First-principles data

BaVPO6 in P312, trigonal / PBEsol+U / hole eff. mass (directional harmonic avg.) 1.363 m₀
SrZn2P2 in P-3m1 / DFT (LDA) / hole eff. mass (directional harmonic avg.) 0.203 m₀
Sc3In3AlN7 in R3m, rhombohedral / DFT (LDA) / hole eff. mass (directional harmonic avg.) 0.520 m₀
LiZrPdIn in F-43m, cubic / DFT-PBEsol / hole eff. mass (directional harmonic avg.) 0.677 m₀ / VRH shear modulus G 64.25 GPa / Young's modulus (Voigt–Reuss–Hill average) 162.9 GPa / elastic constant C11 167.7 GPa / elastic constant C12 91.53 GPa
Cs2PbCl2At2 in I4/mmm, tetragonal / LDA+SOC (remark: doubtful) / hole eff. mass (directional harmonic avg.) 1.068 m₀
SbN2F5 in Immm / rVV10 (remark: doubtful) / hole eff. mass (directional harmonic avg.) 5.143 m₀
Cu2MgSiSeTe3 in Cm, monoclinic / r2SCAN+SOC / hole eff. mass (directional harmonic avg.) 0.272 m₀
Mg2GeSe4 in I-42m, tetragonal / MS-PBEl (remark: doubtful) / hole eff. mass (directional harmonic avg.) 1.537 m₀
Al4BP5 in R3m, rhombohedral / TM / hole eff. mass (directional harmonic avg.) 0.360 m₀
Fr2RbBiH5F in I4mm, tetragonal / N12 / hole eff. mass (directional harmonic avg.) 1.617 m₀
Na3TaS2Se2 in Fmm2 / vdW-DF2 / hole eff. mass (directional harmonic avg.) 0.815 m₀
Na2LaBiSe4 in P2/m, monoclinic / DFT (r2SCAN) / hole eff. mass (directional harmonic avg.) 0.502 m₀ / largest normal-mode wavenumber at the simulation cell's Brillouin-zone center 180.1 cm⁻¹